First-principles data

1. Sr2NiPtO6 (P21/c, no. 14): r2SCAN+U magnetic moment 0.40 μB per atom
2. YCoC2 (Cc, no. 9): DFT (r2SCAN) electric field gradient V_zz at Y -2.07 ×10²¹ V/m², Y quadrupolar asymmetry parameter η_Q 0.65, electric field gradient V_zz at Co -4.22 ×10²¹ V/m², Co quadrupolar asymmetry parameter η_Q 0.98, abs(C_Q) for Co 42.8 MHz, highest Co NQR frequency 8.23 MHz